First-principles data

With DD-PBE0 on HSE06 geometries, we obtain for interstitial H next to interstitial O in HfO2 (space group Pca21) (charge 0, spin 1/2, about C1 symmetry, nucleus: Hf with 7 O at 2.09 to 2.21 Å, 3.6 Å from the atom with the most spin) (remark: this charge is never the stable one; the electron may be partly the host's own; the isotropic part lacks core polarization) an A_iso(¹⁷⁷Hf) of -10.9 MHz and a ¹⁷⁷Hf anisotropic hyperfine parameter b (A∥ = a + 2b) of 0.78 MHz.